First-principles data

DFT-PBE run on Pt1 S2 Se2 Zr1, 2D sheet, +3% in-plane uniaxial strain perpendicular to the shortest lattice vector, other dimensions fixed finished: average nearest-neighbor distance = 2.495 angstrom, thickness t measured between outermost atomic centres = 3.256 angstrom, shortest Zr–neighbor distance in the first coordination shell = 2.512 angstrom, first-shell Zr bond distance (max.) = 2.779 angstrom
SevenNet-l3i5 (machine-learned potential) run on C1 Hf1 N1 V1 [P3m1, #156] finished: elastic stiffness constant C44 = 102.9 GPa, polycrystalline Poisson's ratio ν (Hill average) = 0.324, longitudinal sound velocity vl (polycrystalline) = 6.659 km/s, polycrystalline transverse sound velocity = 3.396 km/s, Debye temperature derived from elastic moduli = 516.4 K
r2SCAN+D3(BJ) run on InGa4AlP6 [R3], -1% biaxial strain in the (0001) plane finished: calculated band gap = 1.7 eV
MACE-MPA-0 (machine-learned potential) run on PtAgCu4 [Pm], -0.5% biaxial strain in the (001) plane finished: strain energy per atom = 0.561 meV atom⁻¹, average in-plane normal stress (+ tensile, − compressive) = -1.323 GPa